rev-vdW-DF2 gives AlH(CH3) adsorbed on Al/Ni-terminated NiAl(110) precovered with 22.4 Ni per nm² (0.94 nm² cell) (remark: an adsorbed state may be short-lived) a nearest-neighbour Al_ads–Ni_surf distance of 2.45 angstrom, a nearest-neighbour H_ads–Ni_surf distance of 1.53 angstrom, an Al–C bond distance in the adsorbate of 1.95 angstrom, a C–H bond distance in the adsorbate of 1.10 angstrom and an Al–H bond distance in the adsorbate of 1.88 angstrom.